Calculated properties

Compound, Symmetry, Case, Functional, Result
CsCl-type RhIn, Pm-3m, -0.5% biaxial strain in the (110) plane, LDA, DOS within ~0.2 eV of EF 0.630 states/eV per atom; average vF 3.674 10⁵ m/s
Ga2Cu2La, P4/nmm, -, r²SCAN, calculated density 7.353 g/cc; mean nearest-neighbour distance 2.634 angstrom; a-axis lattice constant 4.274 angstrom; c lattice constant 10.03 angstrom; first-shell ⟨d⟩ at the Cu site 2.485 angstrom